Simulation summary

a-InGaZnO4 cooled at a rate of 270 × 10¹² K/s, O atom (bonded to 3 In and 1 Zn; 3.12 Å from the defect) at interstitial H (charge -1; as a hydroxyl; nearest metals Zn at 2.6 Å, In at 2.7 Å, In at 2.7 Å, In at 2.7 Å and In at 2.9 Å)
functional: HSE06 on r2SCAN geometries
remark: such values missed their lab check; a learned potential made the glass; it may ionize in a larger cell; metals trap two of the electrons, and in HSE06 such forms are almost never as stable as charge +1
quadrupole coupling C_Q of ¹⁷O: -2.56 MHz